We ran PBEsol on HSE06 geometries on the hafnium-oxygen pair (Hf_Y–O_i) in cubic yttria (Ia-3, #206) (charge 0, spin 1/2, on the Y site with 6 O at a mean 2.28 Å, about C1 symmetry, nucleus: Y with 7 O at 2.24 to 2.49 Å, 2.29 Å from the atom with the most spin) (remark: this charge is never the stable one; the isotropic part lacks core polarization) and found that its isotropic ⁸⁹Y hyperfine coupling a is 4.11 MHz and its axial ⁸⁹Y hyperfine coupling b (A∥ = a + 2b) is -0.74 MHz.